Computed values

| crystal | symmetry | case | method | remark | result |
|---|---|---|---|---|---|
| AgAuNi4Sn4 | Pm, No. 6 | +2.4% uniaxial strain along [010], other dimensions held | SevenNet-l3i5 (machine-learned potential) | - | strain energy per atom 3.929 meV atom⁻¹; stress along the uniaxial loading direction (positive for tension) 2.939 GPa |
| ordered Ga0.5Al0.5As0.5P0.5 | Cm, No. 8 | -1.5% uniaxial strain along [100] | GFN1-xTB (tight binding) | - | strain energy per atom 1.418 meV atom⁻¹; stress along the uniaxial loading direction (positive for tension) -1.369 GPa |
| HgZn5Te6 | Cm, No. 8 | -1% biaxial strain in the (100) plane | Stillinger-Weber (force field) | - | strain energy per atom 1.554 meV atom⁻¹; mean biaxial stress (tension positive) -0.863 GPa |
| ordered BaZr0.5Ti0.5O3 | P4/mmm, No. 123 | -1% uniaxial strain along [001] | PET-OMat-S+D3(BJ) (machine-learned potential) | - | strain energy per atom 1.159 meV atom⁻¹; stress along the uniaxial loading direction (positive for tension) -2.709 GPa |
| ordered Hf0.2Ti0.8N | R-3m, No. 166 | -1% biaxial strain in the (0001) plane | PET-OMAD-S (machine-learned potential) | - | strain energy per atom 2.617 meV atom⁻¹; mean biaxial stress (tension positive) -4.423 GPa |
| ScLaBiFeO6 | R3 | +1.5% uniaxial strain along [0001] | SevenNet-l3i5 (machine-learned potential) | not the ground state | strain energy per atom 0.908 meV atom⁻¹; stress along the uniaxial loading direction (positive for tension) 1.451 GPa |
| HfZr3C3N | R3m, No. 160 | +2.4% biaxial strain in the (0001) plane | PET-OMAD-S (machine-learned potential) | - | strain energy per atom 18.97 meV atom⁻¹; mean biaxial stress (tension positive) 10.06 GPa |
| α-quartz SiO2 | P3_221, No. 154 | -2% biaxial strain in the (0001) plane | non-SCC DFTB (tight binding) | - | strain energy per atom 2.451 meV atom⁻¹; mean biaxial stress (tension positive) -1.667 GPa |
| zinc-blende AlP | F-43m, No. 216 | -0.8% uniaxial strain along [110] | GFN1-xTB (tight binding) | - | strain energy per atom 0.420 meV atom⁻¹; stress along the uniaxial loading direction (positive for tension) -0.813 GPa |
| CoPdCu | P-3m1 | -0.75% biaxial strain in the (0001) plane | SevenNet-0 (machine-learned potential) | - | strain energy per atom 1.441 meV atom⁻¹; mean biaxial stress (tension positive) -2.437 GPa |
| Ag3Sb | P-6m2, No. 187 | +2% biaxial strain in the (0001) plane | DFT-PBEsol | - | strain energy per atom 4.847 meV atom⁻¹; mean biaxial stress (tension positive) 2.095 GPa |
| MgZnHgTe3 | Imm2, No. 44 | +1% biaxial strain in the (001) plane | SevenNet-l3i5+D3(BJ) (machine-learned potential) | - | strain energy per atom 0.691 meV atom⁻¹; mean biaxial stress (tension positive) 0.340 GPa |
| ordered In0.25Ga0.75P | Cm, No. 8 | +1.2% biaxial strain in the (100) plane | PET-MAD-S 1.6 (machine-learned potential) | - | strain energy per atom 3.074 meV atom⁻¹; mean biaxial stress (tension positive) 1.910 GPa |
| LaRu3As2 | P6/mmm | +0.8% biaxial strain in the (0001) plane | MACE-MPA-0 (machine-learned potential) | - | strain energy per atom 1.816 meV atom⁻¹; mean biaxial stress (tension positive) 2.029 GPa |
| ordered In0.75Ga0.25Sb0.25As0.75 | Pmm2, No. 25 | +2% biaxial strain in the (001) plane | TPSS | - | strain energy per atom 4.753 meV atom⁻¹; mean biaxial stress (tension positive) 1.305 GPa |
| Mg2ZnO3 | C2/m | -2% biaxial strain in the (001) plane | DFT-PBEsol | - | strain energy per atom 8.511 meV atom⁻¹; mean biaxial stress (tension positive) -7.218 GPa |
| C15 Laves phase BaPd2 | Fd-3m, No. 227 | +2.4% biaxial strain in the (001) plane, other dimensions held | DFT-r2SCAN | - | strain energy per atom 11.98 meV atom⁻¹; mean biaxial stress (tension positive) 3.660 GPa |
| Ga3Al3AsP5 | P1, No. 1 | +3% shear strain between [100] and [001] | PET-OMat-S (machine-learned potential) | - | strain energy per atom 3.518 meV atom⁻¹; tangential stress 1.772 GPa |
| alpha-B6O | - | -1.5% uniaxial strain along [0001] | SCAN | - | strain energy per atom 2.677 meV atom⁻¹; stress along the uniaxial loading direction (positive for tension) -7.445 GPa |
| ordered MoS0.25Se1.5Te0.25 | Pm, No. 6 | +4.5% uniaxial strain along [010] | SevenNet-l3i5+D3(BJ) (machine-learned potential) | - | strain energy per atom 11.69 meV atom⁻¹; stress along the uniaxial loading direction (positive for tension) 4.012 GPa |
| beta′-AgZn | Pm-3m | -2.25% biaxial strain in the (001) plane, other dimensions held | PET-OMat-S (machine-learned potential) | - | strain energy per atom 9.542 meV atom⁻¹; mean biaxial stress (tension positive) -4.485 GPa |
| ZrSnSe4 | I-4 | +1.5% biaxial strain in the (110) plane | DFT-PBEsol | - | strain energy per atom 0.989 meV atom⁻¹; mean biaxial stress (tension positive) 0.447 GPa |
| ordered In0.5Al0.5N | Pmc2_1, No. 26 | +2.4% biaxial strain in the (001) plane | PET-OMat-S (machine-learned potential) | - | strain energy per atom 14.33 meV atom⁻¹; mean biaxial stress (tension positive) 6.988 GPa |
| wurtzite Si0.5Ge0.5 | P6_3mc, No. 186 | -2.4% biaxial strain in the (0001) plane, other dimensions held | DFT-PBE | - | strain energy per atom 16.40 meV atom⁻¹; mean biaxial stress (tension positive) -5.240 GPa |
| ordered Mg0.5Cd0.5Se | R3m, No. 160 | +1% biaxial strain in the (10-10) plane, other dimensions held | DFT-PBE | - | strain energy per atom 1.758 meV atom⁻¹; mean biaxial stress (tension positive) 0.976 GPa |
| CaSO4 | F-43m | +1% uniaxial strain along [111] | PET-MAD-S 1.6 (machine-learned potential) | - | strain energy per atom 0.246 meV atom⁻¹; stress along the uniaxial loading direction (positive for tension) 0.262 GPa |
| NbMo5N6 | C2/m, No. 12 | +3% uniaxial strain along [001], other dimensions held | PET-OMat-S (machine-learned potential) | - | strain energy per atom 18.79 meV atom⁻¹; stress along the uniaxial loading direction (positive for tension) 18.92 GPa |
| ordered PbSe0.5Te0.5 | P4mm, No. 99 | +1% uniaxial strain along [001] | DFT-r2SCAN | - | strain energy per atom 0.591 meV atom⁻¹; stress along the uniaxial loading direction (positive for tension) 0.603 GPa |
| 1T-HfSe2 | P-3m1, No. 164 | +0.8% uniaxial strain along [11-20] | PBE+D3(BJ) | - | strain energy per atom 0.511 meV atom⁻¹; stress along the uniaxial loading direction (positive for tension) 0.887 GPa |
| ordered InP0.5As0.5 | P-4m2, No. 115 | +2.25% shear strain between [001] and [100] | DFT-PBE | - | strain energy per atom 1.572 meV atom⁻¹; tangential stress 0.809 GPa |
| Ni3Al4 | C2/m, No. 12 | -1.6% uniaxial strain along [100] | EAM (force field) | - | strain energy per atom 1.405 meV atom⁻¹; stress along the uniaxial loading direction (positive for tension) -1.924 GPa |
| WRuO4 | Cmmm, No. 65 | -1.2% biaxial strain in the (001) plane | PET-MAD-S 1.6 (machine-learned potential) | - | strain energy per atom 3.281 meV atom⁻¹; mean biaxial stress (tension positive) -3.755 GPa |